First-principles data

- (101)-oriented alpha-cristobalite SiO₂ with 4.9 Q3 Si-OH surface sites per nm², band of the Si-O stretch of OH bonded to Si (mixed with the motion of the slab's own bonds; the lower in wavenumber of 2 such; one mode per cell) at the reacting site before the step O-HfCl3* + MeNH2 → O-HfCl2(NHMe)* + HCl (earlier: HfCl4 binds at O-H and loses Cl as HCl), cell area 1.6 nm²: r2SCAN+rVV10 (remark: not checked against measurements) IR intensity per cell with the field normal to the surface 38 km/mol
- a-InGaZnO₄ (6.9 OH/nm²), band of the O-C stretch of CH bonded to two C and O (mixed with the C-C stretch of CH3 bonded to C; one mode per cell) at the reacting site after the step O-AlMe(OiPr)* + H2O → O-Al(OH)(OiPr)* + CH4 (earlier: AlMe2(OiPr) monomer binds at O-H and loses Me as CH4), cell area 1.2 nm²: r2SCAN+rVV10 (remark: not checked against measurements; one small patch, and a learned potential made the glass; the product may have lower forms) IR intensity per cell with the field normal to the surface 26 km/mol
- otherwise hydrogen-covered silicon (110) face, band of the rock of SiH3 bonded to Si (mixed with the rock of SiH3 bonded to Ge; 2 modes per cell) at the reacting site after the step Si2H6(g) → SiH3* + SiH3* (at two bonded surface atoms (bare Si and bare Ge)), cell area 1.3 nm²: DFT-PBEsol (remark: not checked against measurements; the product may have lower forms; rough, from few k-points) IIR per cell (in-plane, x + y) 3.7 km/mol
- Ge(100)-(2×1) surface made up of H–Ge–Ge–SH dimers with all SH groups on one side of the row, band of the S-H stretch of SH bonded to Ge and Hf (one mode per cell) at the reacting site after the step S-H* + HfCl4 → S-HfCl3* + HCl, cell area 1.3 nm²: DFT-PBEsol (remark: not checked against measurements; the product may have lower forms) IR intensity per cell with the field normal to the surface 0.4 km/mol
- hydroxylated m-HfO₂(1̄11) surface (OH coverage: 2.3 nm⁻² terminal, 2.3 nm⁻² bridging), band of the Hf-O stretch of O bonded to Hf and Si (mixed with the antisymmetric Hf-O stretch of O bonded to three Hf and Si; Si-O stretch of O bonded to three Hf and Si; one mode per cell) at the reacting site after the step O-H* + Si(nPr)Cl3 → O-Si(nPr)Cl2* + HCl, cell area 1.3 nm²: r2SCAN+rVV10 (remark: not checked against measurements; the product may have lower forms) IR intensity per cell with the field normal to the surface 11 km/mol
- β-Si₃N₄(0001) with NH₂ and NH coverages of 6.0 and 6.0 nm⁻², band of the torsion of CH3 bonded to C (mixed with the rock of CH3 bonded to C; skeletal bend at Ru bonded to six C and N; one mode per cell) at the reacting site after the step Ru(dmbd)(CO)3 → Ru(dmbd)(CO)2* + CO (dmbd = 2,3-dimethylbutadiene), cell area 1.5 nm²: rev-vdW-DF2 (remark: not checked against measurements; the product may have lower forms) IR intensity per cell with the field normal to the surface 0.1 km/mol
- Ir(111) with a (2×2) O adlayer at quarter-monolayer coverage in fcc hollows, band of the bend of OH bonded to two Ir (the higher in wavenumber of 2 such; one mode per cell) at the reacting site after the step Ru(EtCp)2 → C14H17Ru* + H* (Ru(EtCp)2 dissociates at a C-H bond of an ethyl's CH3), cell area 1.0 nm²: rev-vdW-DF2 (remark: not checked against measurements; the product may have lower forms) IR intensity per cell with the field normal to the surface 0.9 km/mol
- cubic (zinc-blende) ZnS(110) with H₂S adsorbed two-thirds molecularly and one-third dissociatively as SH and H, at one molecule per surface Zn site, band of the rock of CH3 bonded to Si (the highest in wavenumber of 3 such; 3 modes per cell) at the reacting site after the step S-H* + SiMe3(NMe2) → S-SiMe3* + HNMe2, cell area 1.2 nm²: r2SCAN+rVV10 (remark: not checked against measurements; the product may have lower forms) IR intensity per cell with the field normal to the surface 85 km/mol
- hydroxylated α-Al₂O₃(0001) (15.3 bridging OH/nm²), band of the antisymmetric Al-O stretch of OH bonded to three Al (mixed with the skeletal bend at Al bonded to six O; one mode per cell) at the reacting site after the step O-SiMe3* + AlMe3 → O-AlMe2* + SiMe4 (earlier: SiMe3(NMe2) binds at O-H and loses NMe2 as HNMe2), cell area 1.4 nm²: DFT-PBEsol (remark: not checked against measurements; the product may have lower forms; less sure, as it couples to atoms that were held; rough, from few k-points) IIR per cell (in-plane, x + y) 240 km/mol
- Mo(110) (clean), band of the skeletal bend at N bonded to two C and two Mo (mixed with the rock of CH3 bonded to N; symmetric Mo-N stretch of N bonded to two C and two Mo; one mode per cell) at the reacting site before the step NMe2* + H* → HNMe2 (earlier: HNMe2 dissociates at a bond to H), cell area 1.1 nm²: DFT-PBEsol (remark: not checked against measurements) IR intensity per cell with the field normal to the surface 0.0 km/mol
- hydroxylated h-La₂O₃(0001) slab carrying 10.0 OH groups per nm², band of the La-O stretch of OH bonded to two La and Mo (mixed with the antisymmetric La-O stretch of O bonded to three La and Mo; one mode per cell) at the reacting site after the step O-H* + MoO2Cl2 → O-MoO2Cl* + HCl, cell area 1.2 nm²: rev-vdW-DF2 (remark: not checked against measurements; one of several forms of this termination; the product may have lower forms) IR intensity per cell with the field normal to the surface 9.9 km/mol
- bare Rh(111), band of the skeletal bend at C bonded to Ni and O (mixed with the skeletal bend at Ni bonded to three C and three Rh; 2 modes per cell) at the reacting site after the step Ni(CO)4 → Ni(CO)3* + CO*, 1.0 nm² cell: DFT-PBEsol (remark: not checked against measurements; the product may have lower forms) IR intensity per cell with the field normal to the surface 0.2 km/mol